At the optB88-vdW level, Ga$_4$AgZnRh$_6$ in I4/mmm (remark: doubtful: it includes the strain energy of another functional's geometry) shows a formation energy referenced to the P4/mmm phases of Rh$_3$ZnGa$_2$ and Rh$_3$AgGa$_2$ of 13.02 meV per atom.